compound, symmetry, functional, compression modulus [GPa]
Al3InBSb5, R3m, PET-OMat-S (machine-learned potential), 50
Rh3Ru, Cmmm, hybrid DFT (HSE06), 312